Crystal, System, Method, Remark, Fermi contact term for ¹¹⁵In [MHz], Principal ¹¹⁵In hyperfine coupling constant of least magnitude [MHz], A_mid(¹¹⁵In) (hyperfine principal value of intermediate magnitude) [MHz], Largest-magnitude principal value of the ¹¹⁵In hyperfine tensor [MHz]
amorphous InGaZnO4 with a low mass density of 5.24 g cm⁻³, "In atom (neighbours O at 2.10, 2.11, 2.12, 2.14 and 2.17 Å; nearest metal Ga at 3.13 Å; 4.79 Å from the defect) at an O vacancy (charge +1; the missing O was bonded to 2 Ga and 2 Zn; nearest metals Ga at 1.7 Å, Zn at 2.1 Å, Zn at 2.3 Å, Ga at 2.6 Å and Zn at 3.5 Å)", LAK on r2SCAN geometries, not checked against measurements; a learned potential made the glass; the structure isn't a minimum in HSE06; the isotropic part lacks core polarization; this form is never the stable one in HSE06, 135, 131, 131, 143